First-principles data

Formula	Space group	System	Theory	Remark	Specific surface energy [J/m^2]
thorium orthogermanate (ThGeO4)	P21/c	(100) surface plane	r2SCAN	-	0.80
MgAuTe2	P-3m1	(10-12) surface plane	r2SCAN+rVV10	perhaps lowered by a distortion	0.25
PrWN3	Pnma	(121) surface plane	r2SCAN	-	1.22
GdHg8Zn7PSe8S7	R3m	(10-11) surface plane	r2SCAN+rVV10	perhaps lowered by a distortion	0.46
NaCu2SbS4	I-4	(213) surface plane	r2SCAN+rVV10	may be polar	0.46
La6Cu7Sb8	R3	(13-41) surface plane	r2SCAN	-	0.84
Mg11Zn4TiS16	I-42m	(110) surface	r2SCAN	-	0.64
CaMgSe2	R-3m	(10-14) surface plane	r2SCAN	-	0.41
Mg13Cd7Zn14SnSe35	P1	(010) surface plane	r2SCAN	-	0.40
Li4MoO5	P-1	(010) surface plane	r2SCAN	-	0.58
Ba2AgScO4	P4/mmm	(102) surface plane	r2SCAN	-	0.93
vanadium(IV) oxide(M1)	-	(011) surface plane	r2SCAN	-	0.31